DFT results

DFT (PBEsol) run on CaNi2Cu4 (I4/mmm) finished: density of states within about 0.2 eV of the Fermi level = 0.569 states/eV per atom, shear modulus (Hill average) = 52.14 GPa, Young's modulus (Hill average) = 137.9 GPa, elastic constant C11 = 180.8 GPa, elastic constant C12 = 126.0 GPa, elastic constant C13 = 76.99 GPa
DFT (PBEsol) run on GdPtSi (gadolinium platinum silicide) (I4_1md) finished: density of states within about 0.2 eV of the Fermi level = 0.644 states/eV per atom, spin polarisation near the Fermi level = -0.51 %, largest spin moment on one atom = 7.011 μB